We ran rSCAN on cubic AlLaF₆ [Fm3̄m, No. 225] ([110] axis strained uniaxially by -1%) and found that its volume is 17.5 Å³/atom.

When hexagonal Ca₉Te₂SeC₉ [P6̄2m, No. 189] is calculated with SevenNet-l3i5 (machine-learned potential), the volume is 20.3 Å³/atom.